DFT results

Crystal; Space group; System; Theory; Average nearest-neighbor distance around F (CN = 4) [Å]; Average nearest-neighbor distance around H (CN = 4) [Å]
monoclinic Eu2HFCl2; #11; superlattice, 2/2 stacking; PBEsol; 2.449; 2.412